{"formula": "GaAs", "sg": "F-43m", "case": "S on As's site at the As core of the perfect 60° dislocation, Burgers vector 1/2⟨110⟩, line along ⟨110⟩, glide plane (111), core structure: glide set, with a 5/7 ring and a single period, one defect per 16.0 Å of line", "xc": "DFT (r2SCAN)", "d_min(S–X) in bulk, X = any neighboring atom, charge state +1 [Å]": 2.49, "Löwdin charge of S in the bulk, charge state +1 [e]": -0.10}
{"formula": "charge-compensated Sr-doped tetragonal Hf₀.₅Zr₀.₅O₂ (P42/nmc) with Sr on 3.12% of cation sites and vacancies on 1.56% of O sites", "case": "clamped to the polar phase's (111) plane at -2% biaxial strain, in its own lowest orientation, one quasi-random Zr16Hf15SrO63 cell", "xc": "r2SCAN+rVV10", "remark": "the tetragonal cell is distorted, and is tetragonal only on average", "effective coordination of O atoms": 3.4, "average bond length of O [Å]": 2.138}
{"formula": "polar orthorhombic (Pca21) Hf0.5Zr0.5O2 with Ge on 6.25% of the cation sites", "case": "(111) film at +2% biaxial strain, one quasi-random Hf15Zr15Ge2O64 cell", "xc": "HSE06 on r2SCAN+rVV10 geometries", "remark": "not checked against measurements", "calculated bandgap (counting any defect levels) [eV]": 5.59}
{"formula": "In-Ga-Zn oxide (amorphous, 2:1:2 metal atomic ratio)", "case": "O atom (bonded to 1 In, 2 Ga and 1 Zn; 2.53 Å from the defect) at interstitial H (charge +1; as a hydroxyl; nearest metals Zn at 2.4 Å, In at 2.5 Å, Ga at 2.5 Å, Ga at 2.5 Å and Zn at 2.6 Å)", "xc": "HSE06 on r2SCAN geometries", "remark": "such values missed their lab check; a learned potential made the glass", "¹⁷O C_Q [MHz]": -3.89}
{"formula": "D019 Ni₃Sn", "xc": "PBEsol + Boltzmann transport", "remark": "the same calculation in r2SCAN missed its lab check", "phonon-limited electrical resistivity along a at 373 K [μΩ·cm]": 20.7, "ρph along the c axis at 373 K [μΩ·cm]": 8.13, "orientationally averaged phonon-limited resistivity at 373 K [μΩ·cm]": 13.7}
{"formula": "the reaction cyclo[CCCH2CH2CCHCH2CH]* + O* → cyclo[CCCH2CH2CCCH2CH]* + OH* on Ru(0001)", "xc": "rev-vdW-DF2", "r(C···H) of the scissile bond in the transition structure [Å]": 1.44, "length of the forming H-O bond in the transition state [Å]": 1.26, "rigid-slab imaginary frequency at the first-order saddle point, given as a positive number [cm^-1]": 1503, "net Bader charge on the adsorbate in the activated complex [e]": -1.63, "ZPE correction to Ea,fwd [eV]": -0.14}
{"formula": "reaction CHFBr₂(g) + e⁻ → CFBr₂(g) + H⁻(g)", "xc": "PBE0-D3(BJ)//ωB97X-D3(BJ)", "remark": "not checked against measurements", "0 K thermochemical threshold energy [eV]": 3.34}
{"formula": "Ni₄B₃", "sg": "C2/c", "case": "r2SCAN structure, axes b < a < c", "xc": "r2SCAN + Boltzmann transport with a constant mean free path", "remark": "this method missed its lab check; the bands' parts of the mean Hall coefficient nearly cancel, so unequal scattering could change even its sign", "apparent carrier conc. n_Hall at 295 K (from magnitude of avg. RH) [×10²² cm⁻³]": 5.40, "Hall mobility per nm of mean free path at 295 K [cm2/V·s]": 0.716}
{"formula": "W atom occupying an Ru site in amorphous Ru₃₇Ta₃₇N₂₆", "case": "mean over sites", "xc": "PBEsol on r2SCAN geometries", "remark": "not checked against measurements; a learned potential made the glass; only 2 sites gave a value; sites were chosen for an easy hop of the host's atom", "binding energy to a neighboring Ru vacancy (positive = attractive) [eV]": 0.12, "hopping barrier to a neighbouring vacant Ru site [eV]": 0.99, "relative activation energy for vacancy hopping vs Ru (barrier difference less binding) [eV]": -0.52}
{"formula": "Mo₂C", "sg": "Pbcn", "case": "nickel diffusing by the vacancy mechanism, on Mo's site, paired with a vacancy of Mo, axes a < c < b", "xc": "RPBE on r2SCAN geometries", "remark": "not checked against measurements; a lower path may be missing; activation energies built on it missed their lab check", "energy barrier for migration parallel to [001] [eV]": 2.79, "upper estimate of the hopping barrier for two-dimensional migration within the (010) plane [eV]": 2.79, "upper bound on the barrier to 3D long-range migration, Em [eV]": 2.86, "E_saddle,max (solute hops) − E_min (solute–vacancy pair) [eV]": 1.56}
{"formula": "bixbyite In₂O₃", "case": "Ge_In–N_O, charge +1, spin 1/2, on the In site with 6 O at a mean 2.18 Å, about C1 symmetry, nucleus: In with 6 O at 2.12 to 2.29 Å, 4.06 Å from the atom with the most spin", "xc": "r2SCAN on HSE06 geometries", "remark": "this charge is never the stable one; the sign means little, as η is near 1", "¹¹⁵In nuclear quadrupole coupling constant [MHz]": -132}
{"formula": "OH-terminated amorphous HfO₂ (6.7 OH nm⁻²)", "case": "tetrakis(dimethylamido)hafnium adsorbed on a full inhibitor layer of hexamethyldisilazane (bound by SiMe3(NHSiMe3) + H* → SiC3H9* + SiC3H11N; 2.5 per nm²), 1.19 nm² cell", "xc": "r2SCAN+rVV10", "remark": "not checked against measurements; one patch of a glass that a learned potential made", "adsorption energy for molecular (undissociated) adsorption, negative if favorable [eV]": -0.81}